Computed values

a single Mo adatom at an A step (with a square microfacet) of Rh(111)
functional: transition-state theory on PBEsol
remark: the same calculation in r2SCAN+rVV10 missed its lab check on barriers; the adatom is metastable, as it's lower once it enters or rearranges the surface
single-path rate of terrace migration by hopping at 25 °C: 73000 s⁻¹
single-path rate of terrace migration by hopping at 100 °C: 2.6e+06 s⁻¹
single-path rate of terrace migration by hopping at 250 °C: 1.5e+08 s⁻¹
single-path rate of terrace migration by hopping at 400 °C: 1.4e+09 s⁻¹

Cu adatom at a close-packed step on Cu(100) with Ag at alternate step-edge sites
functional: transition-state theory on r2SCAN+rVV10
remark: this method missed its lab check on barriers; the adatom is metastable, as it's lower once it enters or rearranges the surface; the added element's arrangement is assumed
single-path rate of terrace migration by hopping at 25 °C: 110 s⁻¹
single-path rate of terrace migration by hopping at 100 °C: 14000 s⁻¹
single-path rate of terrace migration by hopping at 250 °C: 3.7e+06 s⁻¹
single-path rate of terrace migration by hopping at 400 °C: 8e+07 s⁻¹